Computed values

[DFT-HSE06] Sc-Ta co-doped m-ZrO2 (P21/c), 12.5 cat% Sc and 12.5 cat% Ta, stress-free, one quasi-random Zr24Sc4Ta4O64 cell (remark: not checked against measurements): shortest pseudocubic lattice parameter = 5.118 angstrom, length of the middle pseudocubic axis = 5.167 angstrom, pseudocubic long-axis length = 5.297 angstrom
[DFT (LDA)] antipolar Pbca phase of ZrO2 with Lu substituted on 12.5% of the cation sites and 3.12% of the O sites vacant for charge compensation, stress-free, one quasi-random Zr28Lu4O62 cell (remark: not checked against measurements): shortest pseudocubic lattice parameter = 5.033 angstrom, length of the middle pseudocubic axis = 5.070 angstrom, pseudocubic long-axis length = 5.197 angstrom
[DFT-HSE06] monoclinic P21/c phase of HfO2 with 6.25% substitutional W on the cation sublattice, compensated by vacancies on 3.12% of the same sublattice, stress-free, one quasi-random Hf29W2O64 cell (remark: not checked against measurements): shortest pseudocubic lattice parameter = 5.119 angstrom, length of the middle pseudocubic axis = 5.168 angstrom, pseudocubic long-axis length = 5.274 angstrom
[DFT-r2SCAN] P21/c Hf0.5Zr0.5O2 with 6.25% of the cations replaced by Ca, charge-balanced by O vacancies at 3.12% site concentration, clamped to the polar phase's (001) plane at +2% biaxial strain, in its own lowest orientation, one quasi-random Hf15Zr15Ca2O62 cell (remark: not checked against measurements): shortest pseudocubic lattice parameter = 5.158 angstrom, length of the middle pseudocubic axis = 5.166 angstrom, pseudocubic long-axis length = 5.378 angstrom
[DFT-HSE06] monoclinic (P21/c) ZrO2 with La on 3.12% of the cation sites and Cl on 1.56% of the anion sites, stress-free, one quasi-random Zr31LaO63Cl cell (remark: not checked against measurements): shortest pseudocubic lattice parameter = 5.178 angstrom, length of the middle pseudocubic axis = 5.251 angstrom, pseudocubic long-axis length = 5.316 angstrom
[r2SCAN+rVV10] antipolar Pbca ZrO2 co-doped with 3.12% Gd and 3.12% Ga on the cation sublattice and charge-compensated by 1.56% vacancies on the O sublattice, stress-free, one quasi-random Zr30GdGaO63 cell (remark: not checked against measurements): shortest pseudocubic lattice parameter = 5.042 angstrom, length of the middle pseudocubic axis = 5.098 angstrom, pseudocubic long-axis length = 5.257 angstrom
[r2SCAN+rVV10] oxygen-deficient m-ZrO2, S.G. P21/c, 1.56% of the oxygen sublattice vacant without charge compensation, clamped to the polar phase's (001) plane at 0% biaxial strain, in its own lowest orientation, Zr32O63 cell (remark: not checked against measurements): shortest pseudocubic lattice parameter = 5.061 angstrom, length of the middle pseudocubic axis = 5.265 angstrom, pseudocubic long-axis length = 5.270 angstrom
[DFT-r2SCAN] ZrO2 in the tetragonal P42/nmc structure with Mg replacing 6.25% of the cations, charge-balanced by vacancies on 3.12% of the O sites, clamped to the polar phase's (111) plane at +2% biaxial strain, in its own lowest orientation, one quasi-random Zr30Mg2O62 cell (remark: not checked against measurements; the tetragonal cell is distorted, and is tetragonal only on average): shortest pseudocubic lattice parameter = 5.122 angstrom, length of the middle pseudocubic axis = 5.128 angstrom, pseudocubic long-axis length = 5.228 angstrom
[DFT-r2SCAN] tetragonal (P42/nmc) ZrO2 with Sc on 6.25% of the cation sites and compensating vacancies on 1.56% of the O sites, clamped to the polar phase's (111) plane at -2% biaxial strain, in its own lowest orientation, one quasi-random Zr30Sc2O63 cell (remark: not checked against measurements): shortest pseudocubic lattice parameter = 5.084 angstrom, length of the middle pseudocubic axis = 5.090 angstrom, pseudocubic long-axis length = 5.215 angstrom
[DFT-r2SCAN] yttrium-doped ZrO2 in the polar Pca2_1 phase, Y on 6.25% of cation sites with compensating V_O on 1.56% of O sites, clamped to the polar phase's (001) plane at +2% biaxial strain, in its own lowest orientation, one quasi-random Zr30Y2O63 cell (remark: not checked against measurements): shortest pseudocubic lattice parameter = 5.033 angstrom, length of the middle pseudocubic axis = 5.189 angstrom, pseudocubic long-axis length = 5.401 angstrom
[DFT-r2SCAN] P21/c ZrO2 with 3.12% of the cations replaced by Sr, charge-balanced by O vacancies at 1.56% site concentration, clamped to the polar phase's (111) plane at +3% biaxial strain, in its own lowest orientation, one quasi-random Zr31SrO63 cell (remark: not checked against measurements): shortest pseudocubic lattice parameter = 5.024 angstrom, length of the middle pseudocubic axis = 5.201 angstrom, pseudocubic long-axis length = 5.379 angstrom
[r2SCAN+rVV10] antipolar Pbca phase of HfO2 with Yb substituted on 18.8% of the cation sites and 4.69% of the O sites vacant for charge compensation, stress-free, one quasi-random Hf26Yb6O61 cell (remark: not checked against measurements; the antipolar phase is strongly distorted): shortest pseudocubic lattice parameter = 5.064 angstrom, length of the middle pseudocubic axis = 5.109 angstrom, pseudocubic long-axis length = 5.194 angstrom
[DFT-PBEsol] La,Si-codoped t-ZrO2 (P42/nmc) with 12.5% La and 6.25% Si on the cation sublattice and 3.12% of O sites vacant for charge compensation, stress-free, one quasi-random Zr26La4Si2O62 cell (remark: not checked against measurements; the tetragonal cell is distorted, and is tetragonal only on average): shortest pseudocubic lattice parameter = 5.139 angstrom, length of the middle pseudocubic axis = 5.182 angstrom, pseudocubic long-axis length = 5.193 angstrom
[DFT (LDA)] antipolar orthorhombic (Pbca) ZrO2 with Si on 6.25% of the cation sites, clamped to the polar phase's (111) plane at 0% biaxial strain, in its own lowest orientation, one quasi-random Zr30Si2O64 cell (remark: not checked against measurements): shortest pseudocubic lattice parameter = 4.989 angstrom, length of the middle pseudocubic axis = 5.017 angstrom, pseudocubic long-axis length = 5.187 angstrom
[DFT-r2SCAN] antipolar Pbca phase of Hf0.5Zr0.5O2 with Mg substituted on 3.12% of the cation sites and 1.56% of the O sites vacant for charge compensation, clamped to the polar phase's (001) plane at -3% biaxial strain, in its own lowest orientation, one quasi-random Zr16Hf15MgO63 cell (remark: not checked against measurements): shortest pseudocubic lattice parameter = 4.898 angstrom, length of the middle pseudocubic axis = 5.100 angstrom, pseudocubic long-axis length = 5.292 angstrom
[DFT-HSE06] ZrO2 in the tetragonal P42/nmc structure with Er replacing 18.8% of the cations, charge-balanced by vacancies on 4.69% of the O sites, stress-free, one quasi-random Zr26Er6O61 cell (remark: not checked against measurements; the tetragonal cell is distorted, and is tetragonal only on average; nearer to cubic than to tetragonal): shortest pseudocubic lattice parameter = 5.139 angstrom, length of the middle pseudocubic axis = 5.141 angstrom, pseudocubic long-axis length = 5.145 angstrom